Relaxed structures from a DFT study of the etch step XeF2(g) → 2 F (each on 1 Ga) + Xe (near the surface, with no covalent bond to it) (XeF2 breaking its Xe-F bond) on bare GaSb(110)

They can include metastable forms, forms that only their symmetry keeps from distorting, and reference structures, such as a clean host or a free molecule. Many lattices were held, and may come from another functional. Learned potentials proposed many of the starting structures, and made any amorphous part.

A slab (2 F, 30 Ga, 30 Sb and 1 Xe atoms), relaxed in r2SCAN+rVV10 with the first 24 atoms held:
63
Lattice="12.9496 0 0 0 12.209 0 0 0 27.5" pbc="T T F"
Sb 2.157 4.775 6.002
Sb 6.475 4.777 6
Sb 10.793 4.775 6.002
Sb 2.159 10.876 6
Sb 6.475 10.875 6
Sb 10.791 10.876 6
Ga 0 3.484 6.759
Ga 4.317 3.487 6.758
Ga 8.633 3.487 6.758
Ga 0 9.585 6.756
Ga 4.316 9.586 6.758
Ga 8.633 9.586 6.758
Sb 0 1.48 8.437
Sb 4.318 1.482 8.436
Sb 8.632 1.482 8.436
Ga 2.156 6.043 8.356
Ga 6.475 6.041 8.355
Ga 10.794 6.043 8.356
Sb 0 7.59 8.443
Sb 4.316 7.584 8.438
Sb 8.634 7.584 8.438
Ga 2.16 12.147 8.351
Ga 6.475 12.145 8.352
Ga 10.789 12.147 8.351
Sb 6.474 4.547 10.53
Ga 0.001 3.012 10.609
Ga 4.297 3.041 10.576
Ga 8.652 3.041 10.577
Sb 2.146 4.576 10.591
Sb 10.804 4.575 10.59
Ga 0.002 9.12 10.618
Ga 4.319 9.106 10.621
Ga 8.634 9.11 10.619
Sb 2.165 10.678 10.598
Sb 6.476 10.668 10.597
Sb 10.788 10.681 10.6
Sb 4.337 1.495 12.694
Sb 8.609 1.502 12.7
Sb 0.001 1.482 12.778
Ga 6.48 6.013 12.758
Sb 4.309 7.545 12.785
Sb 8.647 7.549 12.782
Sb 0.006 7.556 12.762
Ga 2.165 12.137 12.844
Ga 6.474 12.135 12.835
Ga 10.785 12.142 12.849
Ga 2.156 5.979 12.861
Ga 10.803 5.988 12.852
Ga 4.333 9.598 14.437
Ga 8.611 9.6 14.436
Ga 12.945 9.599 14.411
Ga 0.021 3.471 14.505
Sb 6.498 4.103 14.585
Ga 4.082 3.032 14.887
Ga 8.919 3.039 14.893
Sb 2.156 4.782 15.235
Sb 10.837 4.794 15.225
Sb 2.161 10.881 15.197
Sb 6.473 10.925 15.211
Sb 10.783 10.882 15.199
F 4.157 1.791 16.176
F 8.859 1.793 16.179
Xe 6.556 6.94 17.06
